Formula, Space group, Theory, Remark, Electron effective mass m* [mₑ]
BaPI, Cc, PBE+D3, doubtful: the gap is so narrow that the bands may be inverted, 0.17
TaK2SbO6, P4/mmm, DFT-PBE, -, 0.21